DFT results

* amorphous InGaZnO4 of low density (5.53 g/cm³), O atom (bonded to 1 In and 2 Ga; 3.75 Å from the defect) at an O vacancy (charge +2; the missing O was bonded to 2 In, 1 Ga and 1 Zn; nearest metals Ga at 2.0 Å, Zn at 2.0 Å, In at 2.2 Å, In at 2.7 Å and In at 2.8 Å): r2SCAN (remark: such values missed their lab check; a learned potential made the glass) ¹⁷O quadrupolar coupling constant C_Q 4.52 MHz, electric-field-gradient (EFG) asymmetry η 0.69